Computed values

formula & system & method & remark & result \\
\hline
Ge-H bond cleavage of cluster GeH$_{2}$(SiH$_{3}$)-H (SiGe model) by OH⁻(aq) with N(CH$_{3}$)$_{4}$⁺(aq) & extra explicit H2O: 3, etchant: 1 mol/L, preassociated, pathway: direct, no adduct & r2SCAN-D4/SMD//B3LYP-D4 & this method missed its lab check; in ωB97M-V/SMD it lies below a neighboring minimum, so is no barrier from that side & Gibbs free energy change from the isolated reactants to the second transition state (hydrogen transfer) at 25 °C 93.1 kJ mol⁻¹ \\
aqueous oxidation of the Ge-Si bond of Ge(OH)2-Si on an edge of a ten-atom cage cut from silicon and capped with H, as on a (100) face, with Si elsewhere (a cluster model of SiGe) by H2O2 & 3 more waters included explicitly, 1 mol dm⁻³ etchant, oxidation proceeds stepwise & r2SCAN-D4/SMD//B3LYP-D4 & this method missed its lab check; in ωB97M-V/SMD it lies below a neighboring minimum, so is no barrier from that side & ΔG‡ of the second TS (Ge–Si scission with H transfer, 25 °C) measured from the separated reactants 43.9 kJ mol⁻¹ \\
H$_{3}$PO$_{4}$-induced rupture of the Si-O linkage in the Si(CH$_{2}$CH$_{2}$CF$_{3}$)(OH)$_{2}$-OSiH$_{3}$ cluster (a model of a low-k film or a silane monolayer) in aqueous solution & microsolvated by 3 extra waters, 1 mol/L etchant, associative route & ωB97M-V/C-PCM//B3LYP-D4 & this method missed its lab check; in ωB97M-V/SMD it lies below a neighboring minimum, so is no barrier from that side & Gibbs free energy of TS2 (Si–O bond cleavage) relative to the separated reactants at 25 °C 63.4 kJ mol⁻¹ \\